Calculated properties

A (10-10) slab of trigonal Ba₂Sr₇ (P-3m1) (t_film = 11.6 Å) was studied in HSE06, where its calculated bandgap energy equals 0.00 eV.
Within HISS, monoclinic Ti₃Rh₄In (C2/m) is found to have a calculated bandgap energy of 0.00 eV.
Within LDA, rhombohedral SrAgIn₂ (R-3m) is found to have a calculated bandgap energy of 0.00 eV.
hexagonal Fr₃OI (P6₃/mmc) was studied in PBEsol, where its calculated bandgap energy equals 1.37 eV.
Within r2SCAN+rVV10, Ni2Zn2Ge (P-3m1) is found to have a calculated bandgap energy of 0.00 eV.
tetragonal TaMn₄Al₃ (P4/mmm) was studied in r2SCAN+rVV10, where its calculated bandgap energy equals 0.00 eV.
A (1 0 0) slab of tetragonal LaSc₂Al₂ (P4/mbm) (t_film = 4.3 Å) was studied in HSE06, where its calculated bandgap energy equals 0.00 eV.
The (100) surface of Cd6SSe4Te (C2) (19.4 Å film) was studied in r2SCAN, where its calculated bandgap energy equals 1.42 eV.
Within r2SCAN+SOC, LaPtAuSi2 (P4/nmm) is found to have a calculated bandgap energy of 0.00 eV.
CrIr (P-6m2) was studied in HSE06, where its calculated bandgap energy equals 0.00 eV.
rhombohedral GdLaO₂ (R-3m) was studied in PBEsol, where its calculated bandgap energy equals 0.00 eV.
Within HSE06, a (11-20) slab of trigonal Co₆PdNi (P3m1) (t_film = 5.0 Å) is found to have a calculated bandgap energy of 0.00 eV.